Calculations on β′-AgCd with GGA-PBEsol (remark: without LO-TO splitting) yield a highest phonon wavenumber at q = 0 (without LO–TO splitting) of 157 cm^-1.
With PET-OMAD-S+D3(BJ) (machine-learned potential), we obtain for tetragonal CuAlSi2N4 [I-4] (remark: without LO-TO splitting) a highest phonon wavenumber at q = 0 (without LO–TO splitting) of 885 cm^-1.
Calculations on monoclinic Nb2AsP [Cm] with PET-OMat-S (machine-learned potential) (remark: without LO-TO splitting) yield a highest phonon wavenumber at q = 0 (without LO–TO splitting) of 388 cm^-1.
Calculations on tetragonal MnFeCo2 [P4/mmm] with GGA-PBE (remark: without LO-TO splitting) yield a highest phonon wavenumber at q = 0 (without LO–TO splitting) of 294 cm^-1.
With PET-OMat-S (machine-learned potential), we obtain for cubic Na2PtI6 [Fm-3m] (remark: without LO-TO splitting) a highest phonon wavenumber at q = 0 (without LO–TO splitting) of 178 cm^-1.
With rigid-ion Morse (force field), we obtain for TiSi2O6 [C222] (at 4 GPa) (remark: without LO-TO splitting) a highest phonon wavenumber at q = 0 (without LO–TO splitting) of 1110 cm^-1.
Calculations on B2 HfRu with revPBE (remark: without LO-TO splitting) yield a highest phonon wavenumber at q = 0 (without LO–TO splitting) of 160 cm^-1.
Calculations on monoclinic SnSi4Ge5 [Cm] with GFN1-xTB (tight binding) (remark: without LO-TO splitting) yield a highest phonon wavenumber at q = 0 (without LO–TO splitting) of 345 cm^-1.